| Compound | Space group | Case | Method | Remark | Result |
|---|---|---|---|---|---|
| free-standing (201) slab of antipolar orthorhombic (Pbca) ZrO$_2$ with 8 cation layers | - | pristine surface, indexed using lattice parameters 10.1, 5.3 and 5.1 Å | r2SCAN on r2SCAN+rVV10 geometries | not checked against measurements | surface formation energy (mean of both faces) 1.53 J m⁻²; relative energy with the bulk monoclinic (P21/c) phase set to zero 489.1 meV per cation; bulk energy of the parent phase with respect to monoclinic P21/c bulk 39.8 meV per cation; absolute vacuum-level difference between the two surfaces 0.00 eV |
| S substituting for Ni at the coincidence interface of Si-terminated NiSi2(111) with Ti-terminated TiN(111) | - | 1 solute per 0.88 nm², 7:12 surface unit cell match, twist angle 10.9°, TiN strain -2.8% and -2.8% | GGA-PBEsol | not checked against measurements; an idealized interface, with no sites tried inside the TiN; the solute relaxes over 1 Å off that site | solute binding energy at the most stable site relative to a substitutional site in bulk NiSi$_2$, negative if bound -2.55 eV |
| Si0.5Ge0.5(100)-(2×1), with one H on each dimer atom, after adsorbing 13.1 O per nm² | - | reaction 1/2 O2(g) → O(surface), 1.23 nm² cell | RPBE//r2SCAN+rVV10 | r2SCAN+rVV10 missed its lab check on metals; a rebuilt layer, which a real surface needn't reach; one random arrangement of the alloy | avg. reaction energy, zero to current coverage -3.29 eV; average ΔE of reaction over the coverage range from 6.5 per nm² to the present coverage -3.42 eV |
| PbTiO$_3$ perovskite | - | biaxially strained (001) film, ε = -1%, space group P4mm, pseudo-cubic frame with a ≤ b | r2SCAN+rVV10 | not checked against measurements; functionals give different space groups; the cell is polar, so this may be a frozen ferroelectric's response | formal-charge ionic polarization 49.9 μC/cm2 |
| bare (111)-oriented gold surface | - | ordered monolayer of the thiol C12H10S (R-SH → RS* + ½ H2, R = biphenyl-4-yl) | r2SCAN+rVV10 on rev-vdW-DF2 geometries | this kind of calculation missed its lab check; without the metal adatoms that real thiolates bind; without the herringbone reconstruction | surface density that minimises the energy per adsorbed molecule (3.43, 3.92 and 4.58 compared) 3.43 molecules/nm² |
| AlP | F$\bar{4}$3m, #216 | Tl substituting for Al at an intrinsic stacking fault (ISF) on (111), defect charge 0, its bulk site taken as zero | HSE06 on r2SCAN geometries (VASP) | not checked against measurements | segregation energy in a hexagonally stacked layer 0.4 Å from the fault centre towards the cation face -0.006 eV; relative defect energy ΔE at a hexagonal (h) site 2.8 Å from the fault mid-plane towards the anion-polar face -0.020 eV |
| gas-phase dissociative ionization e⁻ + ZnEt(CF3) → Zn(CF3)⁺ + C2H5 + 2 e⁻ | - | - | B2GP-PLYP-D3(BJ)//ωB97X-D3(BJ) | not checked against measurements | thermochemical threshold at 0 K 11.07 eV |
| AlF$_3$* dissociation to AlF$_2$* + F* at the (110) surface of molybdenum | - | - | optB88-vdW//rev-vdW-DF2 | this method puts whole depositions too far uphill | reaction energy at infinite separation of the adsorbed species 0.46 eV |
| low-density non-crystalline InGaZnO$_4$ (mass density 5.53 g/cm³) | - | Ga atom (bonded to 4 O at 1.84 to 1.89 Å), non-defective cell, melt-quench realization 4 | r2SCAN with semicore states | such values missed their lab check; a learned potential made the glass | ⁷¹Ga quadrupole coupling C_Q (eQV_zz/h) 16.1 MHz |
| single aluminum atom substituted into the copper lattice 2.1 Å beneath the (111) face | - | - | BEEF-vdW on rescaled rev-vdW-DF2 geometries | the same calculation in rev-vdW-DF2 missed its lab check on pure metals | ΔE$_{sub}$ (Al from Al(s), Cu to Cu(s)) -0.61 eV; E$_{seg}$ (vs. equivalent site 4.1 Å deep, negative when this site is preferred) 0.07 eV |
| AlN | - | C$_{\mathrm{N}}$-H$_{\mathrm{i}}$, lowest formation energy configuration for each q | DD-r2SCAN | the pair may not be bound; not checked against measurements | lowest eigenvalue of the elastic dipole tensor in charge state -2, with the Fermi level at the VBM (positive for lattice expansion) 2.3 eV; intermediate principal double-force moment of the defect (elastic dipole, positive = expansive), charge -2, Fermi level at the top of the valence band 17.8 eV; most positive principal value of the elastic dipole tensor for charge state -2, Fermi level pinned at the VBM (positive for an expansive defect) 18.2 eV |
| ZrSiO$_4$ | I4$_1$/amd, #141 | N$_{\mathrm{O}}$, charge -1, atom: Zr with 1 N at 2.03 Å and 7 O at 2.15 to 2.35 Å, 2.0 Å from the defect | r²SCAN | - | net Bader charge on Zr in the ground state 2.67 e; shift in the QTAIM atomic charge of Zr from its value in the defect-free crystal -0.08 e |
| NH$_2$/NH-terminated amorphous Si$_3$N$_4$ (4.3 NH$_2$/nm², 4.3 NH/nm²) | - | (cyclopentadienyl)tris(dimethylamido)hafnium adsorbed on a full inhibitor layer of 1,2,4-triazole (bound by triazole + NH2* → C2H2N3* + NH3; 3.4 per nm²), A = 1.16 nm² per cell | transition-state theory on optB88-vdW//r2SCAN+rVV10 | not checked against measurements; one patch of a glass that a learned potential made; the slab has a lower form; with estimated vibrations | log10 of the rate constant for non-dissociative desorption in s⁻¹ at 150 °C 9.1; log10 of the rate constant for non-dissociative desorption in s⁻¹ at 250 °C 11.3; log10 of the rate constant for non-dissociative desorption in s⁻¹ at 350 °C 12.8 |
| gaseous IrCl2Br⁺ | - | cation of: bromodichloroiridium | ωB97M-V//ωB97X-D3(BJ) | a ground state's spin is unsure | spin multiplicity of the ground state 4 |
| amorphous Al2O3 with 7.2 OH per nm² | - | SnCl4 adsorbed, 1.11 nm² cell | transition-state theory on r2SCAN+rVV10 | not checked against measurements; one patch of a glass that a learned potential made; the slab has a lower form | k$_B$ T² d ln k$_{des}$/dT for molecular desorption at 250 °C 1.49 eV; log₁₀ of the Arrhenius prefactor for desorption of the intact molecule, in s⁻¹, at 250 °C 17.7; log10 of the rate constant for non-dissociative desorption in s⁻¹ at 150 °C -0.1; log10 of the rate constant for non-dissociative desorption in s⁻¹ at 250 °C 3.3; log10 of the rate constant for non-dissociative desorption in s⁻¹ at 350 °C 5.6; log10 of the rate constant for non-dissociative desorption in s⁻¹ at 450 °C 7.3 |
| o-Hf$_{0.5}$Zr$_{0.5}$O$_2$ (Pca2₁, polar) with 1.56% of O sites vacant and uncompensated | - | Hf$_{16}$Zr$_{16}$O$_{63}$ SQS supercell, one configuration, matched to the polar phase's (001) plane at -2% biaxial strain, own lowest-energy orientation | HSE06 on r2SCAN+rVV10 geometries | not checked against measurements | calculated band-gap energy (counting any defect levels) 2.39 eV |